First-principles data

crystal, space group, theory, result
Zr₂ZnSi₂, C2/m, r²SCAN, plasma energy ħω_p 2.05 eV; root mean square (RMS) electron velocity on the Fermi surface 3.27 ×10⁵ m/s; ρ0λ product 44.7 ×10⁻¹⁶ Ω m²; smallest principal plasma frequency 1.82 eV; maximum Drude plasma frequency 2.18 eV; ρλ product along the best axis 41.5 ×10⁻¹⁶ Ω m²
Ti₅NbGa₄, P4/mmm, r²SCAN, Im ε_inter at ħω = 3 eV 15; Im ε_inter at ħω = 5 eV 10